r2SCAN run on BiMg23La6 (space group #225) finished: volume = 26.6 Å³ per atom
r2SCAN + spin-orbit coupling run on SnCaTe2 (space group #123) finished: valence spin splitting = 0.00 meV, valence spin splitting coefficient α = 0.00 eV Å, conduction spin splitting = 0.00 meV, conduction spin splitting coefficient α = 0.00 eV Å